Simulation summary

r²SCAN+rVV10 gives a bilayer of H-WSTe (S-W-Te from the bottom) in AbA AcA stacking (stacking written from the bottom layer up, anion sites capitalized) (remark: not checked against measurements; rough, as the gap is nearly or fully closed) a ΔE_tot w.r.t. AbA BaB stacking of 77.93 meV per unit cell, a perpendicular distance between facing atomic planes of neighbouring layers of 3.907 Å and a Δφ (electrostatic potential in vacuum, above minus below) of 2743.6 mV.
G0W0@ωB97X-D3(BJ)//ωB97X-D3(BJ) predicts that gaseous In(NH2)(NHtBu)2 (name: amidobis(tert-butylamido)indium) (remark: not checked against measurements) has a binding energy of occupied level 20 counted down from the HOMO, degenerate levels counted once of 23.5 eV, a binding energy of occupied level 21 counted down from the HOMO, degenerate levels counted once of 23.8 eV, a binding energy of occupied level 22 counted down from the HOMO, degenerate levels counted once of 24.3 eV, a binding energy of occupied level 23 counted down from the HOMO, degenerate levels counted once of 25.8 eV and a binding energy of occupied level 24 counted down from the HOMO, degenerate levels counted once of 26.9 eV.
PBEsol on r²SCAN geometries predicts that Zn on Hf's site in amorphous Hf41Si11N48 (mean over sites) (remark: not checked against measurements; a learned potential made the glass; some hops differ from the host atom's; only 2 sites gave a value; sites were chosen for an easy hop of the host's atom) has an attractive interaction energy with a neighbouring Hf vacancy (negative if repulsive) of -0.48 eV and a vacancy-hop activation energy relative to Hf self-diffusion (migration barrier difference minus binding energy) of -1.31 eV.
optB88-vdW//rev-vdW-DF2 predicts that splitting of SiClOCH(CH3)2* into CH3CH(CH3)O* + SiCl* on the mixed silicon/titanium-terminated Ti5Si3(0001) surface (remark: the same calculation in rev-vdW-DF2 missed its lab check; the program warned about an electronic state; the barrier may be too low, as DFT didn't follow the whole path) has an activation energy from the adsorbed reactant of 0.59 eV.
PW6B95-D3(BJ)//ωB97X-D3(BJ) gives the gas-phase reaction HfI4 + PH3 → Hf(PH2)I3 + HI (remark: the same calculation in ωB97M-V missed its lab check on transition metals' reaction enthalpies) a Δ_rH(298 K) of 131.4 kJ/mol.
HSE06 on r²SCAN geometries predicts that an O atom (bonded to 3 Ga; 2.33 Å from the defect) at an O vacancy holding one H (charge -1; as H on metal; the missing O was bonded to 4 Ga; nearest metals Ga at 1.4 Å, Ga at 1.8 Å, Ga at 2.3 Å, Ga at 2.5 Å and Ga at 3.3 Å) in amorphous ternary oxide containing indium and gallium in a mole ratio of 1 to 5 (remark: such values missed their lab check; a learned potential made the glass; it may ionize in a larger cell; metals trap two of the electrons, and in HSE06 such forms are almost never as stable as charge +1; the sign means little, as η is near 1) has a C_Q(¹⁷O) of -5.60 MHz.
HSE06 at r²SCAN's lattice gives Li replacing Al in alpha-Al2O3 in R-3c (charge -2, C3 symmetry, atom: the defect's Li, with 6 O as neighbours) a largest wavenumber from the one-atom partial Hessian (rest of the lattice frozen) of 499 cm^-1.
r²SCAN+rVV10//rev-vdW-DF2 predicts that the Al(C2H5)3Cl* + RuCl(CO)3* → Al(C2H5)2Cl* + Ru(C2H5)Cl(CO)3* step on the (110) surface of RuAl with mixed Al/Ru termination (remark: this method puts whole depositions too far uphill; a bond is so stretched that an adsorbate may be little more than its pieces; a ligand is bound by another atom than usual; the slab's lower magnetic state isn't used) has a Δ_rE for separately adsorbed species of -1.22 eV.
r²SCAN+rVV10//rev-vdW-DF2 predicts that CH2 on acac-precovered Mo(110) (2.3 acac/nm²) (1.75 nm² cell, acac: acetylacetonate) (remark: the same calculation in rev-vdW-DF2 missed its lab check on clean surfaces; the layer rearranges into a lower form than its reference; the clean surface's cell may differ in width) has a shift in adsorption energy vs. the clean surface (positive if weaker) of 0.19 eV.
PBE0-D3(BJ) on r²SCAN+rVV10 geometries predicts that the reaction Si-CH3 + H2S → Si-SH + CH4 of one molecule with one Si-CH3 bond in organosilica glass (SiCOH) with equimolar CH3 and Si (model composition Si22C22O33H66) (a single 1.85 Å bond, picked for its low product energy, between the attacked Si (bound to 2 O, 2 C) and the leaving C (bound to 3 H, 1 Si, angles to the bond 111°, 111°, 112°)) (remark: the glass is a bond-switching model) has a theoretical E_g (Γ point, unreacted cell without the molecule) of 7.66 eV, a theoretical cell bandgap at the Γ point with the molecule adjacent, prior to reaction of 6.78 eV, a theoretical HOMO–LUMO gap of the transition-state cell at Γ of 5.86 eV and a theoretical band gap E_g of the simulation cell (Γ point, product) of 6.97 eV.
r²SCAN+rVV10 predicts that the reaction In(CH3)3(g) + NH2* → NH(In(CH3)2)* + CH4(g) (exchange with a surface group; the two bonds swap partners) at a surface Al atom on AlN(0001) with H background coverage around the reaction site (0.75 ML H coverage, H on an adjacent Al, 1.00 nm² surface cell) (remark: not checked against measurements; other bonds change too; the surface rearranged as it relaxed) has an overall reaction energy, from separated reactants to separated products of -2.24 eV, an energy of reaction from isolated reactants to adsorbed products, before any product desorbs of -2.41 eV and an energy of desorption of the gaseous product of 0.18 eV.
BEEF-vdW on rescaled rev-vdW-DF2 geometries predicts that inward migration of N at the ScSi(010) surface with Sc termination (b > a > c, N at 1.7 atoms per nm², from the best surface site into the best site within the top 2.15 Å) (remark: not checked against measurements; run without spin, though it may be magnetic) has an energy barrier for the entire pathway, neglecting zero-point vibrational energy of 1.71 eV.